Simulation summary

Formula, Space group, Functional, Shear modulus [GPa], Young's modulus [GPa]
Hg4Se3S, R3m, r2SCAN, 14, 38
La2Bi4O9, C2, r²SCAN+rVV10, 32, 85